DFT results

Compound  Space group  Functional  Result
Ba2Ag2Br  R-3m, rhombohedral  r2SCAN+rVV10  electric field gradient Vzz at Ba -1.25 ×10²¹ V/m²; asymmetry parameter of the electric field gradient at Ba 0.00; abs(CQ) for Ba 7.15 MHz; highest ν_NQR(Ba) 3.58 MHz; electric field gradient Vzz at Ag 6.40 ×10²¹ V/m²; asymmetry parameter of the electric field gradient at Ag 0.00
ordered W0.75Mo0.25SeS  P-6m2, hexagonal  r2SCAN+rVV10  electric field gradient Vzz at Mo -5.92 ×10²¹ V/m²; asymmetry parameter of the electric field gradient at Mo 0.00; abs(CQ) for Mo 3.15 MHz; highest ν_NQR(Mo) 0.945 MHz
C24H32N6NiO12  P-1, triclinic  r2SCAN+rVV10  electric field gradient Vzz at Ni 0.78 ×10²¹ V/m²; asymmetry parameter of the electric field gradient at Ni 0.98; abs(CQ) for Ni 3.06 MHz; highest ν_NQR(Ni) 1.76 MHz
AgZrSnS4  Imma, orthorhombic  r²SCAN  electric field gradient Vzz at Ag -1.19 ×10²¹ V/m²; asymmetry parameter of the electric field gradient at Ag 0.59; electric field gradient Vzz at Zr -3.80 ×10²¹ V/m²; asymmetry parameter of the electric field gradient at Zr 0.09; abs(CQ) for Zr 16.2 MHz; highest ν_NQR(Zr) 4.85 MHz
Y6C2TeS3  C2/m  r²SCAN  electric field gradient Vzz at C -0.45 ×10²¹ V/m²; asymmetry parameter of the electric field gradient at C 0.57; electric field gradient Vzz at Te 6.32 ×10²¹ V/m²; asymmetry parameter of the electric field gradient at Te 0.16
Ca3Ga3Ge2  Cmcm, orthorhombic  r²SCAN  electric field gradient Vzz at Ge -6.10 ×10²¹ V/m²; asymmetry parameter of the electric field gradient at Ge 0.48; abs(CQ) for Ge 28.9 MHz; highest ν_NQR(Ge) 4.73 MHz
BaC2O4  P-1, triclinic  r²SCAN  electric field gradient Vzz at Ba 9.48 ×10²¹ V/m²; asymmetry parameter of the electric field gradient at Ba 0.43; abs(CQ) for Ba 54.1 MHz; highest ν_NQR(Ba) 27.9 MHz
ordered Cs0.5K0.5TlBr2  P2/m, monoclinic  r2SCAN+rVV10  electric field gradient Vzz at Cs 2.09 ×10²¹ V/m²; asymmetry parameter of the electric field gradient at Cs 0.86; abs(CQ) for Cs 0.174 MHz; highest ν_NQR(Cs) 0.034 MHz; electric field gradient Vzz at K -0.39 ×10²¹ V/m²; asymmetry parameter of the electric field gradient at K 0.97
LaYB12  Fm-3m, cubic  r²SCAN  electric field gradient Vzz at La 0.00 ×10²¹ V/m²; electric field gradient Vzz at Y 0.00 ×10²¹ V/m²; electric field gradient Vzz at B -1.10 ×10²¹ V/m²; asymmetry parameter of the electric field gradient at B 0.06; abs(CQ) for B 1.08 MHz; highest ν_NQR(B) 0.539 MHz
LaNiPdGe2  P4/nmm  r²SCAN  electric field gradient Vzz at La 2.16 ×10²¹ V/m²; asymmetry parameter of the electric field gradient at La 0.00; abs(CQ) for La 10.8 MHz; highest ν_NQR(La) 2.31 MHz; electric field gradient Vzz at Ni -1.33 ×10²¹ V/m²; asymmetry parameter of the electric field gradient at Ni 0.00
FeZrTaO6  P42nm  r2SCAN+U  electric field gradient Vzz at Ta -15.1 ×10²¹ V/m²; asymmetry parameter of the electric field gradient at Ta 0.72; abs(CQ) for Ta 1160 MHz; highest ν_NQR(Ta) 235 MHz
AgTaCl6  R-3, rhombohedral  r2SCAN+rVV10  electric field gradient Vzz at Cl 9.60 ×10²¹ V/m²; asymmetry parameter of the electric field gradient at Cl 0.33; abs(CQ) for Cl 19.0 MHz; highest ν_NQR(Cl) 9.65 MHz
HfTi2InC  P4/mmm, tetragonal  r²SCAN  electric field gradient Vzz at Hf -50.7 ×10²¹ V/m²; asymmetry parameter of the electric field gradient at Hf 0.02; abs(CQ) for Hf 4135 MHz; highest ν_NQR(Hf) 886 MHz; electric field gradient Vzz at Ti -11.5 ×10²¹ V/m²; asymmetry parameter of the electric field gradient at Ti 0.18
C12H9ClN2O4  P-1  r2SCAN+rVV10  electric field gradient Vzz at Cl 0.86 ×10²¹ V/m²; asymmetry parameter of the electric field gradient at Cl 0.58; abs(CQ) for Cl 1.70 MHz; highest ν_NQR(Cl) 0.894 MHz
Zr2MnGa8  P4/mmm  r²SCAN  electric field gradient Vzz at Zr -1.10 ×10²¹ V/m²; asymmetry parameter of the electric field gradient at Zr 0.00; abs(CQ) for Zr 4.66 MHz; highest ν_NQR(Zr) 1.40 MHz; electric field gradient Vzz at Mn 2.04 ×10²¹ V/m²; asymmetry parameter of the electric field gradient at Mn 0.00
MgZn6V12O24  P1, triclinic  r2SCAN+U  electric field gradient Vzz at Mg -0.68 ×10²¹ V/m²; asymmetry parameter of the electric field gradient at Mg 0.66; abs(CQ) for Mg 3.25 MHz; highest ν_NQR(Mg) 0.911 MHz
MgSb2F8  C2/m  r2SCAN+rVV10  electric field gradient Vzz at Mg -2.48 ×10²¹ V/m²; asymmetry parameter of the electric field gradient at Mg 0.69; abs(CQ) for Mg 11.9 MHz; highest ν_NQR(Mg) 3.32 MHz; electric field gradient Vzz at Sb 25.3 ×10²¹ V/m²; asymmetry parameter of the electric field gradient at Sb 0.78
Ca2YPaSb4  P2/m, monoclinic  r2SCAN+rVV10  electric field gradient Vzz at Y 0.78 ×10²¹ V/m²; asymmetry parameter of the electric field gradient at Y 0.75
Pb3(SeO3)2Cl2  C2/c, monoclinic  r²SCAN  electric field gradient Vzz at Se -36.0 ×10²¹ V/m²; asymmetry parameter of the electric field gradient at Se 0.21; electric field gradient Vzz at Cl -3.75 ×10²¹ V/m²; asymmetry parameter of the electric field gradient at Cl 0.47; abs(CQ) for Cl 7.42 MHz; highest ν_NQR(Cl) 3.84 MHz
MnNiZn  Imm2  r²SCAN  electric field gradient Vzz at Mn -0.55 ×10²¹ V/m²; asymmetry parameter of the electric field gradient at Mn 0.14; abs(CQ) for Mn 4.42 MHz; highest ν_NQR(Mn) 1.32 MHz; electric field gradient Vzz at Ni -2.69 ×10²¹ V/m²; asymmetry parameter of the electric field gradient at Ni 0.78
Pd5SiBi  P4/mmm, tetragonal  r²SCAN  electric field gradient Vzz at Si -0.06 ×10²¹ V/m²; asymmetry parameter of the electric field gradient at Si 0.00; electric field gradient Vzz at Bi 15.8 ×10²¹ V/m²; asymmetry parameter of the electric field gradient at Bi 0.00; abs(CQ) for Bi 161 MHz; highest ν_NQR(Bi) 26.8 MHz
Li6NBr3  P2_1/c, monoclinic  r²SCAN  electric field gradient Vzz at N -0.86 ×10²¹ V/m²; asymmetry parameter of the electric field gradient at N 0.70; abs(CQ) for N 0.424 MHz; highest ν_NQR(N) 0.392 MHz
LaFe2Si  R-3m, rhombohedral  r²SCAN  electric field gradient Vzz at Si 5.83 ×10²¹ V/m²; asymmetry parameter of the electric field gradient at Si 0.00
C18H13ClN2O2  P-1, triclinic  r2SCAN+rVV10  electric field gradient Vzz at Cl 2.13 ×10²¹ V/m²; asymmetry parameter of the electric field gradient at Cl 0.90; abs(CQ) for Cl 4.20 MHz; highest ν_NQR(Cl) 2.37 MHz
TaMnRu2  P4/mmm, tetragonal  r²SCAN  electric field gradient Vzz at Ta -3.78 ×10²¹ V/m²; asymmetry parameter of the electric field gradient at Ta 0.00; abs(CQ) for Ta 290 MHz; highest ν_NQR(Ta) 62.1 MHz; electric field gradient Vzz at Mn -0.18 ×10²¹ V/m²; asymmetry parameter of the electric field gradient at Mn 0.00
Sr2CeRhO6  P2_1/c, monoclinic  r²SCAN  electric field gradient Vzz at Sr -3.95 ×10²¹ V/m²; asymmetry parameter of the electric field gradient at Sr 0.55; abs(CQ) for Sr 29.2 MHz; highest ν_NQR(Sr) 4.74 MHz; electric field gradient Vzz at Rh -16.2 ×10²¹ V/m²; asymmetry parameter of the electric field gradient at Rh 0.11
Ca2Rh5ZnAs2  P4/mbm, tetragonal  r²SCAN  electric field gradient Vzz at Ca -1.80 ×10²¹ V/m²; asymmetry parameter of the electric field gradient at Ca 0.60; abs(CQ) for Ca 1.78 MHz; highest ν_NQR(Ca) 0.367 MHz; electric field gradient Vzz at As 1.56 ×10²¹ V/m²; asymmetry parameter of the electric field gradient at As 0.36
Ti5Mn4Pd  P4/mmm  r²SCAN  electric field gradient Vzz at Pd -6.95 ×10²¹ V/m²; asymmetry parameter of the electric field gradient at Pd 0.00; abs(CQ) for Pd 111 MHz; highest ν_NQR(Pd) 33.3 MHz
CaIn2Bi  I-4m2, tetragonal  r2SCAN+rVV10  electric field gradient Vzz at Ca -0.25 ×10²¹ V/m²; asymmetry parameter of the electric field gradient at Ca 0.00; abs(CQ) for Ca 0.246 MHz; highest ν_NQR(Ca) 0.053 MHz; electric field gradient Vzz at Bi -10.9 ×10²¹ V/m²; asymmetry parameter of the electric field gradient at Bi 0.00
NaVTeO6  P-31c, trigonal  r²SCAN  electric field gradient Vzz at Na -0.126 ×10²¹ V/m²; asymmetry parameter of the electric field gradient at Na 0.00; abs(CQ) for Na 0.316 MHz; highest ν_NQR(Na) 0.158 MHz; electric field gradient Vzz at V 0.90 ×10²¹ V/m²; asymmetry parameter of the electric field gradient at V 0.00
Na3Y3HfS8  R-3m, rhombohedral  r²SCAN  electric field gradient Vzz at Hf 1.59 ×10²¹ V/m²; asymmetry parameter of the electric field gradient at Hf 0.00; abs(CQ) for Hf 129 MHz; highest ν_NQR(Hf) 27.7 MHz
Sc2IrPt  P4/mmm, tetragonal  r²SCAN  electric field gradient Vzz at Sc -0.63 ×10²¹ V/m²; asymmetry parameter of the electric field gradient at Sc 0.00; abs(CQ) for Sc 3.35 MHz; highest ν_NQR(Sc) 0.717 MHz